Q: What does optB88-vdW give for ordered W0.75Mo0.25S1.5Se0.5 (space group P3m1) (+3% strain along [11-20], no Poisson relaxation)?
A: The electron band mass is 0.65 m_0.

Q: What does GFN1-xTB (tight binding) give for ordered MoS0.25Se1.75 (space group P3m1) (-0.5% biaxial strain parallel to (0001)) (remark: doubtful: it relaxed to a cell whose proportions differ from the given one's by over 8%)?
A: The electron band mass is 0.90 m_0.

Task: estimate the PBE result for Mg2SnSiN4 (space group C2).
Answer: electron band mass 0.25 m_0

Q: What does LDA give for Tl2TeCl6 (space group Fm-3m) (+1.5% biaxial strain parallel to (001))?
A: The electron band mass is 0.43 m_0.